Simulation summary

At the rev-vdW-DF2 level, the band of the symmetric C-H stretch of CH3 bonded to N (mixed with the C-H stretch of CH3 bonded to N; the lower in wavenumber of 2 such; 4 modes per cell) at the reacting site after the step N-H* + Hf(NMe2)4 → N-Hf(NMe2)3* + HNMe2 on amorphous Si3N4 with 4.3 NH2 and 4.3 NH per nm² (1.2 nm² cell) (remark: one small patch, and a learned potential made the glass; the product may have lower forms) shows a mean length of the bonds involved in the stretch of 1.112 Å.